Simulation summary

trigonal IrZnF6 (P-31c, no. 163) was studied in PBEsol (remark: without LO-TO splitting), where its highest zone-center phonon equals 633 cm⁻¹.
triclinic C4H12F4O2S2Sn2 (P-1, no. 2) (P = 1.5 GPa) was studied in r²SCAN+D3(BJ) (remark: without LO-TO splitting), where its highest zone-center phonon equals 3194 cm⁻¹.
cubic Cu3ZnO4 (Pm-3n, no. 223) was studied in SevenNet-l3i5 (machine-learned potential) (remark: without LO-TO splitting), where its highest zone-center phonon equals 531 cm⁻¹.
Ni5Cu2 (Immm) was studied in EAM (force field) (remark: without LO-TO splitting), where its highest zone-center phonon equals 302 cm⁻¹.
Within MACE-MPA-0 (machine-learned potential), Tl4RuO4 (C2/m) (remark: doubtful: it relaxed to a cell whose proportions differ from the given one's by over 8%; without LO-TO splitting) is found to have a highest zone-center phonon of 602 cm⁻¹.
hexagonal Ga2PbIr2 (P63/mmc, no. 194) was studied in HSE06 (remark: without LO-TO splitting), where its highest zone-center phonon equals 215 cm⁻¹.
Within PET-OMat-S (machine-learned potential), tetragonal AlCuAg2 (P4/mmm, no. 123) (remark: without LO-TO splitting) is found to have a highest zone-center phonon of 236 cm⁻¹.
Within MACE-MPA-0 (machine-learned potential), ZrWGe (P4/nmm) (remark: without LO-TO splitting) is found to have a highest zone-center phonon of 239 cm⁻¹.
rhombohedral Al4CuCoTi2 (R-3m, no. 166) was studied in EAM (force field) (remark: without LO-TO splitting), where its highest zone-center phonon equals 269 cm⁻¹.
trigonal Ga2B4N3P3 (P3m1, no. 156) was studied in PBEsol (remark: without LO-TO splitting), where its highest zone-center phonon equals 1194 cm⁻¹.
monoclinic C5H5ClIP (P21/m, no. 11) was studied in PET-OMAD-S+D3(BJ) (machine-learned potential) (remark: without LO-TO splitting), where its highest zone-center phonon equals 3095 cm⁻¹.
Within PET-OMat-S (machine-learned potential), tetragonal Al5Co4Ru (P4/mmm, no. 123) (remark: without LO-TO splitting) is found to have a highest zone-center phonon of 397 cm⁻¹.
Within MACE-MPA-0+D3(BJ) (machine-learned potential), triclinic C5H5N3O (P-1, no. 2) (P = 8 GPa) (remark: without LO-TO splitting) is found to have a highest zone-center phonon of 3515 cm⁻¹.
Within PBEsol, monoclinic Pb2Co (C2/m, no. 12) (remark: without LO-TO splitting) is found to have a highest zone-center phonon of 191 cm⁻¹.
Within EAM (force field), tetragonal Mo5W4Al (P4/mmm, no. 123) (remark: without LO-TO splitting) is found to have a highest zone-center phonon of 273 cm⁻¹.
Within PBEsol, ScIn3C3 (P63/mmc) (on the lattice of ScGa3C3) (remark: without LO-TO splitting) is found to have a highest zone-center phonon of 885 cm⁻¹.